Simulation summary

Within PBEsol (partly with r2SCAN force constants) + T-matrix and Boltzmann transport, Pt on C's site in 3C-SiC (F-43m) (charge +1, 1 unpaired electron, no free-carrier scattering, 1e20 defects/cm³) (remark: the same calculation in r2SCAN missed its lab check on dopants that give free carriers; the defect's scattering is probably a little low; leaves out scattering by the defect's spin or reorientation; from a small supercell, whose images affect the defect strongly; rough, as it relaxed to another structure than r2SCAN's; that move may be an artifact of one k-point; rough, as its distortion may be an artifact of one k-point) is found to have a relative lowering of the 300 K lattice thermal conductivity of 70 % and an increase in thermal resistivity at 300 K of 4.9 m K/kW.